Simulation summary

Ir2AlGa in Fm-3m, cubic
functional: DFT-PBEsol
remark: doubtful: the average over energy may be far from the value at the Fermi level itself, and can even change the other way
density of states within about 0.2 eV of the Fermi level: 0.428 states/eV per atom
mean Fermi velocity: 3.642 10⁵ m/s

InScB2N4 in I-42m
functional: DFT-PBEsol
calculated smallest direct gap: 2.175 eV